{"formula": "CsGeF5", "sg": "Imma", "xc": "r2SCAN", "splitting of the top two valence bands [eV]": 0.02}
{"formula": "C13H13ClFNO6", "sg": "P21, No. 4", "xc": "r2SCAN+rVV10", "splitting of the top two valence bands [eV]": 0.02}
{"formula": "AgInI2", "sg": "C2/m, No. 12", "xc": "r2SCAN+rVV10", "splitting of the top two valence bands [eV]": 0.40}
{"formula": "C30H40S2", "sg": "P-1, No. 2", "xc": "r2SCAN+rVV10", "splitting of the top two valence bands [eV]": 0.20}
{"formula": "Pb5S2Br6", "sg": "C2/m", "xc": "r2SCAN+rVV10", "splitting of the top two valence bands [eV]": 0.29}
{"formula": "CuGe12Si16P3", "sg": "P1, No. 1", "xc": "r2SCAN", "splitting of the top two valence bands [eV]": 0.03}
{"formula": "Li2CdCl4", "sg": "Imma, No. 74", "xc": "r2SCAN", "splitting of the top two valence bands [eV]": 0.04}
{"formula": "K7Cu3O8", "sg": "P-1, No. 2", "xc": "r2SCAN", "splitting of the top two valence bands [eV]": 0.03}
{"formula": "K3TcH8", "sg": "I-42m, No. 121", "xc": "r2SCAN", "splitting of the top two valence bands [eV]": 2.33}
{"formula": "BaO3", "sg": "Aea2, No. 41", "xc": "r2SCAN", "splitting of the top two valence bands [eV]": 0.46}
{"formula": "TcAlGe", "sg": "I4mm", "xc": "r2SCAN", "splitting of the top two valence bands [eV]": 0.77}
{"formula": "Sr2FeH6", "sg": "Fm-3m, No. 225", "xc": "r2SCAN", "splitting of the top two valence bands [eV]": 0.00}
{"formula": "La3Si2O8Cl", "sg": "C2/c", "xc": "r2SCAN", "splitting of the top two valence bands [eV]": 0.00}
{"formula": "Tl2DyHoSe4", "sg": "P2/m, No. 10", "xc": "r2SCAN+rVV10", "splitting of the top two valence bands [eV]": 1.01}
{"formula": "PbTa2V2O11", "sg": "R-3m, No. 166", "xc": "r2SCAN", "splitting of the top two valence bands [eV]": 0.08}
{"formula": "lead bismuth oxybromide (PbBiO2Br)", "sg": "Cmcm, No. 63", "xc": "r2SCAN", "splitting of the top two valence bands [eV]": 0.00}
{"formula": "W2MoTe2Se4", "sg": "P3m1, No. 156", "xc": "r2SCAN+rVV10", "splitting of the top two valence bands [eV]": 0.47}
{"formula": "K3CeDy3Se8", "sg": "R-3m", "xc": "r2SCAN+rVV10", "splitting of the top two valence bands [eV]": 0.00}
{"formula": "MoMn2P12", "sg": "C2/c", "xc": "r2SCAN", "splitting of the top two valence bands [eV]": 0.00}
{"formula": "Ba6Te3SeS2", "sg": "C2/m, No. 12", "xc": "r2SCAN+rVV10", "splitting of the top two valence bands [eV]": 0.00}
{"formula": "Hg3HfTe2F6", "sg": "P-3m1", "xc": "r2SCAN+rVV10", "splitting of the top two valence bands [eV]": 0.00}
{"formula": "C13H12Br2N4OZn", "sg": "P-1, No. 2", "xc": "r2SCAN+rVV10", "splitting of the top two valence bands [eV]": 0.02}
{"formula": "calcium indium oxide (CaIn2O4)", "sg": "Cmcm, No. 63", "xc": "r2SCAN", "splitting of the top two valence bands [eV]": 0.08}
{"formula": "ordered AuBSe1.5S0.5", "sg": "C2, No. 5", "xc": "r2SCAN", "splitting of the top two valence bands [eV]": 0.46}
{"formula": "Fr2LiScF6", "sg": "Fm-3m, No. 225", "xc": "r2SCAN", "splitting of the top two valence bands [eV]": 0.00}
{"formula": "ordered Rb0.5Na2.5P", "sg": "Immm, No. 71", "xc": "r2SCAN+rVV10", "splitting of the top two valence bands [eV]": 0.00}
{"formula": "Li2Pb3Cl8", "sg": "C2/m, No. 12", "xc": "r2SCAN+rVV10", "splitting of the top two valence bands [eV]": 0.09}
{"formula": "CsCl-type muriate of potash", "xc": "r2SCAN+rVV10", "splitting of the top two valence bands [eV]": 0.89}
{"formula": "C16H13F6N5O", "sg": "P1, No. 1", "xc": "r2SCAN+rVV10", "splitting of the top two valence bands [eV]": 0.09}
{"formula": "DyAl3C3", "sg": "P63/mmc, No. 194", "xc": "r2SCAN", "splitting of the top two valence bands [eV]": 0.21}
{"formula": "InSnBr3", "sg": "R-3", "xc": "r2SCAN+rVV10", "splitting of the top two valence bands [eV]": 0.62}
{"formula": "SrCa8Bi6", "sg": "R-3", "xc": "r2SCAN+rVV10", "splitting of the top two valence bands [eV]": 0.44}